Within r2SCAN, trigonal TiNb2O6 (space group P321) is found to have a largest atomic moment of 0.57 μB, a magnetisation of 0.23 T and a lead of parallel spins over the best other order of 38 meV per magnetic atom.
Within r2SCAN, monoclinic YAu2Al3 (space group C2/m) is found to have a density of 8.28 g/cm³, an energy above competing phases of 22 meV/atom, a cohesive energy of 4.31 eV/atom and a states at Fermi level of 0.30 per eV per atom.